Calculated properties

Compound  Case  Method  Remark  Result
amorphous Zr₂Al₂O₇ network  reaction Al-O + H2O → Al-OH + H-O of one molecule with one Al-O bond, at one 1.81 Å bond picked for a low transition state, with the attacked Al bonded to 5 O, and the leaving O to 1 Al and 2 Zr at angles of 101° and 125° to the bond, at the transition state  r²SCAN+rVV10  a learned potential made the glass; other bonds change too; the attacked bond doesn't fully break  QTAIM charge of the attacked Al center 2.52 e; partial charge (Bader) on the leaving O -1.41 e; partial charge (Bader) on the molecule's O -1.42 e; QTAIM charge of the transferred H atom 0.65 e
amorphous AlN network  reaction Al-N + NH3 → Al-NH2 + H-N of one molecule with one Al-N bond, at one 1.86 Å bond picked for a low transition state, with the attacked Al bonded to 4 N, and the leaving N to 4 Al at angles of 86°, 107° and 162° to the bond, in the product  r²SCAN+rVV10  a learned potential made the glass; other bonds change too; the attacked bond doesn't fully break  QTAIM charge of the attacked Al center 2.42 e; partial charge (Bader) on the leaving N -2.16 e; partial charge (Bader) on the molecule's N -1.68 e; QTAIM charge of the transferred H atom 0.44 e
amorphous Al₂SiO₅ network  reaction Al-O + HF → Al-F + H-O of one molecule with one Al-O bond, at one 1.72 Å bond picked for a low transition state, with the attacked Al bonded to 4 O, and the leaving O to 1 Si and 1 Al at an angle of 121° to the bond, before the molecule comes  r²SCAN+rVV10  a learned potential made the glass  QTAIM charge of the attacked Al center 2.49 e; partial charge (Bader) on the leaving O -1.62 e
amorphous Al₂O₃ network  reaction Al-O + CH3OH → Al-OCH3 + H-O of one molecule with one Al-O bond, at one 1.91 Å bond picked as typical, with the attacked Al bonded to 5 O, and the leaving O to 4 Al at angles of 91°, 92° and 156° to the bond, before the molecule comes  r²SCAN+rVV10  a learned potential made the glass  QTAIM charge of the attacked Al center 2.50 e; partial charge (Bader) on the leaving O -1.68 e
amorphous Al₃O₃N network  reaction Al-O + H2O → Al-OH + H-O of one molecule with one Al-O bond, at one 1.77 Å bond picked for a low product, with the attacked Al bonded to 3 O and 1 N, and the leaving O to 3 Al at angles of 92° and 134° to the bond, before the molecule comes  r²SCAN+rVV10  a learned potential made the glass  QTAIM charge of the attacked Al center 2.46 e; partial charge (Bader) on the leaving O -1.66 e
amorphous HfAl₂O₅ network  reaction Al-O + H2O → Al-OH + H-O of one molecule with one Al-O bond, at one 1.77 Å bond picked as typical, with the attacked Al bonded to 4 O, and the leaving O to 2 Al and 1 Hf at angles of 113° and 142° to the bond, before the molecule comes  r²SCAN+rVV10  a learned potential made the glass  QTAIM charge of the attacked Al center 2.48 e; partial charge (Bader) on the leaving O -1.57 e